compound & symmetry & case & method & remark & result \\
\hline
Hf₂NiSi₂ & P4/mbm & (100) facet, 12.3 Å film & DFT-r2SCAN & - & average nearest-neighbor distance 2.484 Å; film thickness (nucleus to nucleus) 11.40 Å; shortest interatomic distance d_min 2.291 Å \\
CoRuScZr & P4mm & (110) facet, 4.5 Å film & DFT-PBEsol & - & average nearest-neighbor distance 2.499 Å; film thickness (nucleus to nucleus) 2.319 Å; shortest interatomic distance d_min 2.451 Å \\
BaPtSi3 & I4mm & (100) surface, 6.6 Å film & DFT-r2SCAN & - & average nearest-neighbor distance 2.623 Å; film thickness (nucleus to nucleus) 4.783 Å; shortest interatomic distance d_min 2.370 Å \\
BaO & P63/mmc & (10-10) surface, 3.9 Å film & DFT-HSE06 & - & average nearest-neighbor distance 2.484 Å; film thickness (nucleus to nucleus) 1.420 Å; shortest interatomic distance d_min 2.484 Å \\
In₂Li₃ & R3̄m & (101̄1) facet, 7.8 Å film & DFT-PBEsol & - & average nearest-neighbor distance 2.872 Å; film thickness (nucleus to nucleus) 7.534 Å; shortest interatomic distance d_min 2.794 Å \\
HfN₃NbTi & P3m1 & (112̄0) facet, 6.2 Å film & DFT-r2SCAN & - & average nearest-neighbor distance 2.044 Å; film thickness (nucleus to nucleus) 4.754 Å; shortest interatomic distance d_min 1.949 Å \\
MgCeCu2 & P63/mmc & (10-10) surface, 11.8 Å film & DFT-PBEsol & - & average nearest-neighbor distance 2.649 Å; film thickness (nucleus to nucleus) 10.32 Å; shortest interatomic distance d_min 2.441 Å \\
Ca₂MgPd₂ & Immm & (100) facet, 4.3 Å film & DFT-r2SCAN & - & average nearest-neighbor distance 2.684 Å; film thickness (nucleus to nucleus) 3.324 Å; shortest interatomic distance d_min 2.525 Å \\
GeHfNb₂ & - & thin (001)-oriented layer, about 8 Å thick (on the ordered crystal's own axes), with Zr for the outermost Nb & DFT-PBEsol & - & average nearest-neighbor distance 2.724 Å; distance between the outermost atomic planes 6.527 Å; first-neighbor distance from a substitutional site to the film's host atoms 2.751 Å \\
Pt2PdNi3 & P3m1 & (11-20) surface, 6.7 Å film & DFT-PBEsol & - & average nearest-neighbor distance 2.449 Å; film thickness (nucleus to nucleus) 5.305 Å; shortest interatomic distance d_min 2.324 Å \\
CuNi3Sn2Sb & Cm & (010) surface, 4.0 Å film & DFT-PBEsol & - & average nearest-neighbor distance 2.459 Å; film thickness (nucleus to nucleus) 3.557 Å; shortest interatomic distance d_min 2.385 Å \\
InNi₂Np₂ & P4/mbm & (100) facet, 3.5 Å film & DFT-PBEsol & not the ground state & average nearest-neighbor distance 2.484 Å; film thickness (nucleus to nucleus) 2.593 Å; shortest interatomic distance d_min 2.360 Å \\
Ag₂AlPd₂ & I4/mmm & (110) facet, 6.1 Å film & DFT-r2SCAN & - & average nearest-neighbor distance 2.642 Å; film thickness (nucleus to nucleus) 4.291 Å; shortest interatomic distance d_min 2.486 Å \\
Pb₂S₃Sn & Pmmn & (010) facet, 12.4 Å film & DFT-PBEsol & - & average nearest-neighbor distance 2.718 Å; film thickness (nucleus to nucleus) 10.45 Å; shortest interatomic distance d_min 2.675 Å \\
MgRuIn2 & Cmcm & (010) surface, 10.5 Å film & DFT-r2SCAN & - & average nearest-neighbor distance 2.684 Å; film thickness (nucleus to nucleus) 8.975 Å; shortest interatomic distance d_min 2.588 Å \\
GaHf₂N & R3m & (112̄0) facet, 9.5 Å film & DFT-r2SCAN & - & average nearest-neighbor distance 2.297 Å; film thickness (nucleus to nucleus) 7.986 Å; shortest interatomic distance d_min 2.067 Å \\